Relaxed structures from a DFT study of Cp adsorbed on Ir(111) precovered with 3.9 N per nm²

They can include metastable forms and reference structures, such as a clean host or a free molecule. Learned potentials proposed many of the starting structures, and made any amorphous part.

A slab (C5H5Ir96N4), relaxed in rev-vdW-DF2 with the first 64 atoms held:
110
Lattice="10.9144 0 0 -5.4572 9.4522 0 0 0 27.5" pbc="T T F"
Ir 1.364 0.788 6
Ir 4.093 0.788 6
Ir 6.822 0.788 6
Ir 9.55 0.788 6
Ir 0 3.151 6
Ir 2.729 3.151 6
Ir 5.457 3.151 6
Ir 8.186 3.151 6
Ir -1.364 5.514 6
Ir 1.364 5.514 6
Ir 4.093 5.514 6
Ir 6.822 5.514 6
Ir -2.729 7.877 6
Ir 0 7.877 6
Ir 2.729 7.877 6
Ir 5.457 7.877 6
Ir 0 0 8.228
Ir 2.729 0 8.228
Ir 5.457 0 8.228
Ir 8.186 0 8.228
Ir -1.364 2.363 8.228
Ir 1.364 2.363 8.228
Ir 4.093 2.363 8.228
Ir 6.822 2.363 8.228
Ir -2.729 4.726 8.228
Ir 0 4.726 8.228
Ir 2.729 4.726 8.228
Ir 5.457 4.726 8.228
Ir -4.093 7.089 8.228
Ir -1.364 7.089 8.228
Ir 1.364 7.089 8.228
Ir 4.093 7.089 8.228
Ir 0 1.575 10.456
Ir 2.729 1.575 10.456
Ir 5.457 1.575 10.456
Ir 8.186 1.575 10.456
Ir -1.364 3.938 10.456
Ir 1.364 3.938 10.456
Ir 4.093 3.938 10.456
Ir 6.822 3.938 10.456
Ir -2.729 6.301 10.456
Ir 0 6.301 10.456
Ir 2.729 6.301 10.456
Ir 5.457 6.301 10.456
Ir -4.093 8.665 10.456
Ir -1.364 8.665 10.456
Ir 1.364 8.665 10.456
Ir 4.093 8.665 10.456
Ir 1.364 0.788 12.684
Ir 4.093 0.788 12.684
Ir 6.822 0.788 12.684
Ir 9.55 0.788 12.684
Ir 0 3.151 12.684
Ir 2.729 3.151 12.684
Ir 5.457 3.151 12.684
Ir 8.186 3.151 12.684
Ir -1.364 5.514 12.684
Ir 1.364 5.514 12.684
Ir 4.093 5.514 12.684
Ir 6.822 5.514 12.684
Ir -2.729 7.877 12.684
Ir 0 7.877 12.684
Ir 2.729 7.877 12.684
Ir 5.457 7.877 12.684
Ir 8.191 0.006 14.846
Ir 2.729 4.717 14.831
Ir -1.364 7.097 14.841
Ir 0.004 0.009 14.895
Ir 5.472 0.004 14.914
Ir 1.38 2.347 14.933
Ir 9.563 2.334 14.939
Ir 4.084 2.35 14.931
Ir 6.826 2.355 14.858
Ir -2.718 4.715 14.918
Ir 0.003 4.733 14.889
Ir 5.456 4.716 14.903
Ir -4.076 7.098 14.887
Ir 1.364 7.087 14.91
Ir 4.093 7.078 14.907
Ir -2.737 9.447 14.916
Ir -1.331 3.922 17.063
Ir 4.111 3.945 17.127
Ir 1.327 3.965 17.12
Ir 0.005 6.3 17.133
Ir 2.739 6.318 17.138
Ir 5.517 6.317 17.073
Ir 1.381 8.634 17.135
Ir 4.129 8.605 17.118
Ir -4.128 8.664 17.117
Ir -1.324 8.687 17.118
Ir 5.419 1.582 17.16
Ir 8.226 1.602 17.233
Ir 6.814 3.991 17.159
Ir -2.771 6.269 17.155
Ir 2.766 1.539 17.277
Ir 0.024 1.614 17.291
N 6.739 2.42 18.311
N 2.735 4.733 18.264
N -1.378 7.088 18.264
N 2.753 9.342 18.296
C -4.111 9.183 19.198
C 2.564 0.582 19.304
C 0.206 0.689 19.306
C 0.705 2.026 19.359
C 2.192 1.959 19.354
H 3.516 0.197 19.668
H 10.142 0.39 19.681
H 2.807 2.755 19.772
H 0.164 2.868 19.793
H -4.148 8.258 19.784

A slab (C5H5Ir96N4), relaxed in rev-vdW-DF2 with the first 64 atoms held:
110
Lattice="10.9144 0 0 -5.4572 9.4522 0 0 0 27.5" pbc="T T F"
Ir 1.364 0.788 6
Ir 4.093 0.788 6
Ir 6.822 0.788 6
Ir 9.55 0.788 6
Ir 0 3.151 6
Ir 2.729 3.151 6
Ir 5.457 3.151 6
Ir 8.186 3.151 6
Ir -1.364 5.514 6
Ir 1.364 5.514 6
Ir 4.093 5.514 6
Ir 6.822 5.514 6
Ir -2.729 7.877 6
Ir 0 7.877 6
Ir 2.729 7.877 6
Ir 5.457 7.877 6
Ir 0 0 8.228
Ir 2.729 0 8.228
Ir 5.457 0 8.228
Ir 8.186 0 8.228
Ir -1.364 2.363 8.228
Ir 1.364 2.363 8.228
Ir 4.093 2.363 8.228
Ir 6.822 2.363 8.228
Ir -2.729 4.726 8.228
Ir 0 4.726 8.228
Ir 2.729 4.726 8.228
Ir 5.457 4.726 8.228
Ir -4.093 7.089 8.228
Ir -1.364 7.089 8.228
Ir 1.364 7.089 8.228
Ir 4.093 7.089 8.228
Ir 0 1.575 10.456
Ir 2.729 1.575 10.456
Ir 5.457 1.575 10.456
Ir 8.186 1.575 10.456
Ir -1.364 3.938 10.456
Ir 1.364 3.938 10.456
Ir 4.093 3.938 10.456
Ir 6.822 3.938 10.456
Ir -2.729 6.301 10.456
Ir 0 6.301 10.456
Ir 2.729 6.301 10.456
Ir 5.457 6.301 10.456
Ir -4.093 8.665 10.456
Ir -1.364 8.665 10.456
Ir 1.364 8.665 10.456
Ir 4.093 8.665 10.456
Ir 1.364 0.788 12.684
Ir 4.093 0.788 12.684
Ir 6.822 0.788 12.684
Ir 9.55 0.788 12.684
Ir 0 3.151 12.684
Ir 2.729 3.151 12.684
Ir 5.457 3.151 12.684
Ir 8.186 3.151 12.684
Ir -1.364 5.514 12.684
Ir 1.364 5.514 12.684
Ir 4.093 5.514 12.684
Ir 6.822 5.514 12.684
Ir -2.729 7.877 12.684
Ir 0 7.877 12.684
Ir 2.729 7.877 12.684
Ir 5.457 7.877 12.684
Ir 0.008 0.004 14.862
Ir 5.453 0.001 14.862
Ir 8.189 0.002 14.898
Ir -1.35 2.374 14.899
Ir 1.37 2.358 14.915
Ir 4.094 2.357 14.912
Ir 6.823 2.366 14.891
Ir -2.723 4.727 14.91
Ir -0.008 4.72 14.905
Ir 2.728 4.723 14.856
Ir 5.46 4.723 14.892
Ir -4.069 7.102 14.924
Ir -1.374 7.094 14.917
Ir 1.361 7.081 14.895
Ir 4.111 7.079 14.905
Ir -2.726 9.448 14.865
Ir 8.198 1.582 17.03
Ir 0.007 6.3 17.034
Ir 5.48 6.299 17.042
Ir 1.345 3.904 17.142
Ir 6.8 3.921 17.142
Ir -0.021 1.618 17.154
Ir 2.747 1.585 17.153
Ir 5.514 1.616 17.161
Ir 4.146 3.907 17.152
Ir 2.743 6.338 17.154
Ir -4.095 8.628 17.219
Ir -1.328 8.633 17.197
Ir 1.429 8.631 17.162
Ir 4.054 8.63 17.151
Ir -1.334 3.924 17.28
Ir -2.719 6.291 17.263
N 2.749 0.089 18.341
N 5.588 0.055 18.314
N 10.811 0.06 18.302
N 2.739 4.708 18.256
C 7.296 4.183 19.199
C 8.678 3.62 19.286
C -1.281 4.691 19.338
C 7.48 5.662 19.281
C -2.035 5.975 19.331
H 8.87 2.618 19.673
H 6.699 6.323 19.661
H 6.517 3.726 19.82
H -0.286 4.606 19.777
H -1.627 6.891 19.76

A slab (C5H5Ir96N4), relaxed in rev-vdW-DF2 with the first 64 atoms held:
110
Lattice="10.9144 0 0 -5.4572 9.4522 0 0 0 27.5" pbc="T T F"
Ir 1.364 0.788 6
Ir 4.093 0.788 6
Ir 6.822 0.788 6
Ir 9.55 0.788 6
Ir 0 3.151 6
Ir 2.729 3.151 6
Ir 5.457 3.151 6
Ir 8.186 3.151 6
Ir -1.364 5.514 6
Ir 1.364 5.514 6
Ir 4.093 5.514 6
Ir 6.822 5.514 6
Ir -2.729 7.877 6
Ir 0 7.877 6
Ir 2.729 7.877 6
Ir 5.457 7.877 6
Ir 0 0 8.228
Ir 2.729 0 8.228
Ir 5.457 0 8.228
Ir 8.186 0 8.228
Ir -1.364 2.363 8.228
Ir 1.364 2.363 8.228
Ir 4.093 2.363 8.228
Ir 6.822 2.363 8.228
Ir -2.729 4.726 8.228
Ir 0 4.726 8.228
Ir 2.729 4.726 8.228
Ir 5.457 4.726 8.228
Ir -4.093 7.089 8.228
Ir -1.364 7.089 8.228
Ir 1.364 7.089 8.228
Ir 4.093 7.089 8.228
Ir 0 1.575 10.456
Ir 2.729 1.575 10.456
Ir 5.457 1.575 10.456
Ir 8.186 1.575 10.456
Ir -1.364 3.938 10.456
Ir 1.364 3.938 10.456
Ir 4.093 3.938 10.456
Ir 6.822 3.938 10.456
Ir -2.729 6.301 10.456
Ir 0 6.301 10.456
Ir 2.729 6.301 10.456
Ir 5.457 6.301 10.456
Ir -4.093 8.665 10.456
Ir -1.364 8.665 10.456
Ir 1.364 8.665 10.456
Ir 4.093 8.665 10.456
Ir 1.364 0.788 12.684
Ir 4.093 0.788 12.684
Ir 6.822 0.788 12.684
Ir 9.55 0.788 12.684
Ir 0 3.151 12.684
Ir 2.729 3.151 12.684
Ir 5.457 3.151 12.684
Ir 8.186 3.151 12.684
Ir -1.364 5.514 12.684
Ir 1.364 5.514 12.684
Ir 4.093 5.514 12.684
Ir 6.822 5.514 12.684
Ir -2.729 7.877 12.684
Ir 0 7.877 12.684
Ir 2.729 7.877 12.684
Ir 5.457 7.877 12.684
Ir 0.018 0 14.912
Ir -1.338 2.359 14.923
Ir 1.373 2.356 14.924
Ir 4.076 2.352 14.919
Ir 6.833 2.377 14.896
Ir -2.723 4.732 14.861
Ir -0.002 4.736 14.904
Ir 2.735 4.721 14.858
Ir 5.457 4.736 14.912
Ir -4.08 7.085 14.935
Ir -1.369 7.081 14.852
Ir 1.375 7.074 14.926
Ir 4.095 7.08 14.856
Ir -2.738 9.45 14.899
Ir -0.005 9.447 14.885
Ir 2.74 9.445 14.863
Ir 8.187 1.525 17.064
Ir 5.494 1.58 17.079
Ir -1.337 3.888 17.145
Ir 6.788 3.895 17.149
Ir 1.341 3.952 17.112
Ir 0.037 6.316 17.134
Ir 5.491 6.309 17.141
Ir -4.076 8.682 17.097
Ir -1.308 8.703 17.113
Ir 1.386 8.711 17.051
Ir 4.078 8.699 17.115
Ir 4.138 3.883 17.15
Ir -2.75 6.309 17.226
Ir 2.704 6.333 17.232
Ir 2.775 1.536 17.285
Ir -0.008 1.589 17.289
N 2.752 4.635 18.287
N 8.198 4.602 18.298
N -1.267 7.154 18.294
N 4.202 7.157 18.305
C -4.097 9.144 19.187
C 0.198 0.622 19.301
C 2.559 0.568 19.304
C 2.155 1.937 19.35
C 0.665 1.972 19.354
H 3.514 0.202 19.68
H 10.146 0.298 19.687
H 2.747 2.744 19.78
H 0.11 2.796 19.802
H -4.121 8.207 19.753

A slab (C5H5Ir96N4), relaxed in rev-vdW-DF2 with the first 64 atoms held:
110
Lattice="10.9144 0 0 -5.4572 9.4522 0 0 0 27.5" pbc="T T F"
Ir 1.364 0.788 6
Ir 4.093 0.788 6
Ir 6.822 0.788 6
Ir 9.55 0.788 6
Ir 0 3.151 6
Ir 2.729 3.151 6
Ir 5.457 3.151 6
Ir 8.186 3.151 6
Ir -1.364 5.514 6
Ir 1.364 5.514 6
Ir 4.093 5.514 6
Ir 6.822 5.514 6
Ir -2.729 7.877 6
Ir 0 7.877 6
Ir 2.729 7.877 6
Ir 5.457 7.877 6
Ir 0 0 8.228
Ir 2.729 0 8.228
Ir 5.457 0 8.228
Ir 8.186 0 8.228
Ir -1.364 2.363 8.228
Ir 1.364 2.363 8.228
Ir 4.093 2.363 8.228
Ir 6.822 2.363 8.228
Ir -2.729 4.726 8.228
Ir 0 4.726 8.228
Ir 2.729 4.726 8.228
Ir 5.457 4.726 8.228
Ir -4.093 7.089 8.228
Ir -1.364 7.089 8.228
Ir 1.364 7.089 8.228
Ir 4.093 7.089 8.228
Ir 0 1.575 10.456
Ir 2.729 1.575 10.456
Ir 5.457 1.575 10.456
Ir 8.186 1.575 10.456
Ir -1.364 3.938 10.456
Ir 1.364 3.938 10.456
Ir 4.093 3.938 10.456
Ir 6.822 3.938 10.456
Ir -2.729 6.301 10.456
Ir 0 6.301 10.456
Ir 2.729 6.301 10.456
Ir 5.457 6.301 10.456
Ir -4.093 8.665 10.456
Ir -1.364 8.665 10.456
Ir 1.364 8.665 10.456
Ir 4.093 8.665 10.456
Ir 1.364 0.788 12.684
Ir 4.093 0.788 12.684
Ir 6.822 0.788 12.684
Ir 9.55 0.788 12.684
Ir 0 3.151 12.684
Ir 2.729 3.151 12.684
Ir 5.457 3.151 12.684
Ir 8.186 3.151 12.684
Ir -1.364 5.514 12.684
Ir 1.364 5.514 12.684
Ir 4.093 5.514 12.684
Ir 6.822 5.514 12.684
Ir -2.729 7.877 12.684
Ir 0 7.877 12.684
Ir 2.729 7.877 12.684
Ir 5.457 7.877 12.684
Ir 1.361 2.368 14.838
Ir 2.74 0.002 14.889
Ir -1.357 2.381 14.893
Ir 4.095 2.359 14.892
Ir 6.833 2.367 14.926
Ir -2.724 4.723 14.907
Ir -0.003 4.713 14.927
Ir 2.734 4.734 14.933
Ir 5.472 4.721 14.898
Ir -4.085 7.076 14.893
Ir -1.349 7.088 14.913
Ir 1.362 7.089 14.861
Ir 4.095 7.083 14.85
Ir -5.447 9.443 14.913
Ir 0.005 9.447 14.861
Ir 2.716 9.438 14.919
Ir 8.228 1.55 17.047
Ir -0.041 1.534 17.142
Ir 2.73 1.575 17.135
Ir 5.433 1.634 17.142
Ir 1.378 3.946 17.129
Ir 4.129 3.923 17.067
Ir 0.003 6.272 17.117
Ir 5.487 6.298 17.115
Ir -4.056 8.644 17.061
Ir -2.723 6.325 17.154
Ir 2.75 6.254 17.228
Ir -1.438 8.669 17.159
Ir 1.367 8.698 17.241
Ir 4.116 8.71 17.16
Ir 6.799 3.928 17.282
Ir -1.379 3.955 17.263
N 5.331 0.081 18.302
N 1.34 2.349 18.268
N 1.29 7.034 18.343
N 4.216 7.153 18.311
C -2.736 5.726 19.214
C 7.447 3.448 19.337
C -1.98 3.455 19.327
C -1.548 4.821 19.295
C 6.999 4.809 19.306
H -1.392 2.635 19.74
H 6.042 5.142 19.707
H -0.588 5.161 19.684
H 6.876 2.621 19.761
H -2.738 6.623 19.844

A slab (C5H5Ir96N4), relaxed in rev-vdW-DF2 with the first 64 atoms held:
110
Lattice="10.9144 0 0 -5.4572 9.4522 0 0 0 27.5" pbc="T T F"
Ir 1.364 0.788 6
Ir 4.093 0.788 6
Ir 6.822 0.788 6
Ir 9.55 0.788 6
Ir 0 3.151 6
Ir 2.729 3.151 6
Ir 5.457 3.151 6
Ir 8.186 3.151 6
Ir -1.364 5.514 6
Ir 1.364 5.514 6
Ir 4.093 5.514 6
Ir 6.822 5.514 6
Ir -2.729 7.877 6
Ir 0 7.877 6
Ir 2.729 7.877 6
Ir 5.457 7.877 6
Ir 0 0 8.228
Ir 2.729 0 8.228
Ir 5.457 0 8.228
Ir 8.186 0 8.228
Ir -1.364 2.363 8.228
Ir 1.364 2.363 8.228
Ir 4.093 2.363 8.228
Ir 6.822 2.363 8.228
Ir -2.729 4.726 8.228
Ir 0 4.726 8.228
Ir 2.729 4.726 8.228
Ir 5.457 4.726 8.228
Ir -4.093 7.089 8.228
Ir -1.364 7.089 8.228
Ir 1.364 7.089 8.228
Ir 4.093 7.089 8.228
Ir 0 1.575 10.456
Ir 2.729 1.575 10.456
Ir 5.457 1.575 10.456
Ir 8.186 1.575 10.456
Ir -1.364 3.938 10.456
Ir 1.364 3.938 10.456
Ir 4.093 3.938 10.456
Ir 6.822 3.938 10.456
Ir -2.729 6.301 10.456
Ir 0 6.301 10.456
Ir 2.729 6.301 10.456
Ir 5.457 6.301 10.456
Ir -4.093 8.665 10.456
Ir -1.364 8.665 10.456
Ir 1.364 8.665 10.456
Ir 4.093 8.665 10.456
Ir 1.364 0.788 12.684
Ir 4.093 0.788 12.684
Ir 6.822 0.788 12.684
Ir 9.55 0.788 12.684
Ir 0 3.151 12.684
Ir 2.729 3.151 12.684
Ir 5.457 3.151 12.684
Ir 8.186 3.151 12.684
Ir -1.364 5.514 12.684
Ir 1.364 5.514 12.684
Ir 4.093 5.514 12.684
Ir 6.822 5.514 12.684
Ir -2.729 7.877 12.684
Ir 0 7.877 12.684
Ir 2.729 7.877 12.684
Ir 5.457 7.877 12.684
Ir 8.184 0.004 14.85
Ir 1.367 2.369 14.848
Ir 0.005 0.003 14.9
Ir 2.739 0.004 14.905
Ir 5.464 0.004 14.859
Ir -1.36 2.373 14.916
Ir 4.095 2.366 14.908
Ir 6.825 2.359 14.922
Ir 0.003 4.702 14.927
Ir 2.728 4.718 14.859
Ir 5.466 4.708 14.918
Ir 8.187 4.716 14.909
Ir -4.078 7.073 14.866
Ir -1.354 7.083 14.899
Ir 1.365 7.095 14.923
Ir 4.093 7.081 14.896
Ir 0.008 6.296 17.048
Ir 5.482 6.334 17.047
Ir 0.001 1.541 17.121
Ir 2.729 1.54 17.139
Ir 5.42 1.607 17.143
Ir 8.223 1.572 17.102
Ir -2.722 6.329 17.138
Ir 2.757 6.32 17.136
Ir -4.089 8.609 17.066
Ir 4.16 8.623 17.147
Ir 4.158 3.933 17.167
Ir 1.348 3.964 17.238
Ir -1.415 8.638 17.158
Ir 1.362 8.624 17.236
Ir 6.811 3.911 17.277
Ir -1.374 3.954 17.262
N 8.299 0.037 18.294
N 5.353 0.051 18.309
N 1.361 2.257 18.305
N 2.845 4.773 18.313
C -2.732 5.79 19.197
C -1.978 3.523 19.34
C 7.446 3.518 19.346
C -1.546 4.887 19.285
C 7.003 4.88 19.288
H -0.581 5.232 19.659
H 6.037 5.221 19.662
H -1.394 2.706 19.766
H 6.873 2.7 19.784
H -2.735 6.697 19.812

A slab (Ir96N4), relaxed in rev-vdW-DF2 with the first 64 atoms held:
100
Lattice="10.9144 0 0 -5.4572 9.4522 0 0 0 27.5" pbc="T T F"
Ir 1.364 0.788 6
Ir 4.093 0.788 6
Ir 6.822 0.788 6
Ir 9.55 0.788 6
Ir 0 3.151 6
Ir 2.729 3.151 6
Ir 5.457 3.151 6
Ir 8.186 3.151 6
Ir -1.364 5.514 6
Ir 1.364 5.514 6
Ir 4.093 5.514 6
Ir 6.822 5.514 6
Ir -2.729 7.877 6
Ir 0 7.877 6
Ir 2.729 7.877 6
Ir 5.457 7.877 6
Ir 0 0 8.228
Ir 2.729 0 8.228
Ir 5.457 0 8.228
Ir 8.186 0 8.228
Ir -1.364 2.363 8.228
Ir 1.364 2.363 8.228
Ir 4.093 2.363 8.228
Ir 6.822 2.363 8.228
Ir -2.729 4.726 8.228
Ir 0 4.726 8.228
Ir 2.729 4.726 8.228
Ir 5.457 4.726 8.228
Ir -4.093 7.089 8.228
Ir -1.364 7.089 8.228
Ir 1.364 7.089 8.228
Ir 4.093 7.089 8.228
Ir 0 1.575 10.456
Ir 2.729 1.575 10.456
Ir 5.457 1.575 10.456
Ir 8.186 1.575 10.456
Ir -1.364 3.938 10.456
Ir 1.364 3.938 10.456
Ir 4.093 3.938 10.456
Ir 6.822 3.938 10.456
Ir -2.729 6.301 10.456
Ir 0 6.301 10.456
Ir 2.729 6.301 10.456
Ir 5.457 6.301 10.456
Ir -4.093 8.665 10.456
Ir -1.364 8.665 10.456
Ir 1.364 8.665 10.456
Ir 4.093 8.665 10.456
Ir 1.364 0.788 12.684
Ir 4.093 0.788 12.684
Ir 6.822 0.788 12.684
Ir 9.55 0.788 12.684
Ir 0 3.151 12.684
Ir 2.729 3.151 12.684
Ir 5.457 3.151 12.684
Ir 8.186 3.151 12.684
Ir -1.364 5.514 12.684
Ir 1.364 5.514 12.684
Ir 4.093 5.514 12.684
Ir 6.822 5.514 12.684
Ir -2.729 7.877 12.684
Ir 0 7.877 12.684
Ir 2.729 7.877 12.684
Ir 5.457 7.877 12.684
Ir 2.733 4.727 14.839
Ir -1.361 7.091 14.85
Ir 8.183 0.001 14.853
Ir 10.904 0 14.886
Ir 9.536 2.346 14.908
Ir 1.381 2.371 14.9
Ir 4.1 2.366 14.908
Ir 6.822 2.355 14.862
Ir -2.716 4.716 14.927
Ir 0.007 4.737 14.9
Ir 5.455 4.719 14.911
Ir -4.079 7.087 14.883
Ir 1.367 7.086 14.919
Ir 4.088 7.08 14.919
Ir -2.718 9.44 14.889
Ir 0.02 9.448 14.927
Ir 2.734 1.512 17.082
Ir 0.043 1.584 17.072
Ir -1.324 3.892 17.068
Ir 4.102 3.924 17.14
Ir 0.005 6.292 17.139
Ir 2.735 6.296 17.147
Ir 5.522 6.324 17.085
Ir 1.387 8.627 17.145
Ir -4.129 8.684 17.07
Ir 5.397 1.576 17.169
Ir 8.235 1.594 17.241
Ir 1.311 3.899 17.172
Ir 6.813 3.991 17.163
Ir -2.774 6.274 17.163
Ir 4.16 8.617 17.158
Ir -1.36 8.716 17.154
N 6.733 2.416 18.299
N 2.718 4.696 18.265
N -1.374 7.093 18.253
N 2.763 9.338 18.301
